Computed values

- pre-reactive complex in the gas-phase reaction of VCl4 with HN(CH3)2 forming V(N(CH3)2)Cl3 and HCl, spin-1/2 state: r²SCAN-D4//ωB97X-D3(BJ) (remark: not checked against measurements) H(298 K) − ΣH(free reactants, 298 K) -81.9 kJ/mol